[DFT (r2SCAN)] Zr2Au3Al (Fmmm): width of hyperbolic range = 0.00 eV, mean interband ε2 from 800 to 2500 nm = 33
[DFT (r2SCAN)] Ti6ZnSb2 (No. 189): width of hyperbolic range = 0.00 eV, mean interband ε2 from 800 to 2500 nm = 35
[r2SCAN+rVV10] BiAuSe (No. 156): width of hyperbolic range = 0.00 eV, mean interband ε2 from 800 to 2500 nm = 59
[DFT (r2SCAN)] AgZn6Ga8 (No. 148): width of hyperbolic range = 0.00 eV, mean interband ε2 from 800 to 2500 nm = 93
[DFT (r2SCAN)] CaSc2Au4Al (No. 166): width of hyperbolic range = 0.00 eV, mean interband ε2 from 800 to 2500 nm = 45
[DFT (r2SCAN)] CaLaPd2Pt6B2 (No. 191): width of hyperbolic range = 0.00 eV, mean interband ε2 from 800 to 2500 nm = 42
[DFT (r2SCAN)] In5Sn (C2/m): width of hyperbolic range = 0.00 eV, mean interband ε2 from 800 to 2500 nm = 37
[DFT (r2SCAN)] Y2Co2Ga (No. 71): width of hyperbolic range = 0.00 eV, mean interband ε2 from 800 to 2500 nm = 27
[DFT (r2SCAN)] Rh3PtSn4 (No. 6): width of hyperbolic range = 0.00 eV, mean interband ε2 from 800 to 2500 nm = 24
[DFT (r2SCAN)] Mg2In9Bi (P4/mmm): width of hyperbolic range = 0.00 eV, mean interband ε2 from 800 to 2500 nm = 93
[DFT (r2SCAN)] Sc2Ru3Cu (No. 166): width of hyperbolic range = 0.00 eV, mean interband ε2 from 800 to 2500 nm = 56
[DFT (r2SCAN)] ZrTi6Mo2 (No. 164): width of hyperbolic range = 0.00 eV, mean interband ε2 from 800 to 2500 nm = 61
[DFT (r2SCAN)] Sr2RhIrN2 (No. 47): width of hyperbolic range = 0.47 eV, mean interband ε2 from 800 to 2500 nm = 11
[DFT (r2SCAN)] Sc5Rh4Sn (No. 123): width of hyperbolic range = 0.00 eV, mean interband ε2 from 800 to 2500 nm = 46
[DFT (r2SCAN)] NiAuZn2 (No. 139): width of hyperbolic range = 0.00 eV, mean interband ε2 from 800 to 2500 nm = 18
[r2SCAN+rVV10] AgTe2Se3 (No. 139): width of hyperbolic range = 0.43 eV, mean interband ε2 from 800 to 2500 nm = 61